Computed values

| Compound | Case | Theory | Remark | Result |
|---|---|---|---|---|
| the reaction MoO2Cl* → MoO2* + Cl* on Si-terminated Mo3Si(110) precovered with 8.9 O per nm² | 1.35 nm² cell | optB88-vdW//rev-vdW-DF2 | the same calculation in rev-vdW-DF2 missed its lab check on clean surfaces' barriers; the layer has a lower arrangement that the search missed; the surface itself rearranges; the layer rearranges into a higher form than its reference, and a lower one may exist | transition-state destabilisation relative to the clean surface, both energies referenced to the gas (positive = less stable) 0.48 eV |
| bare amorphous InGaZnO4 | band of the umbrella of CH3 bonded to Al (the lower in wavenumber of 2 such; one mode per cell) at the reacting site before the step AlMe2* → AlMe* + Me* (earlier: AlMe3 monomer dissociates at its bond to Me), 1.2 nm² cell | DFT-PBEsol | not checked against measurements; one small patch, and a learned potential made the glass | IR intensity per cell with the field normal to the surface 0.6 km/mol |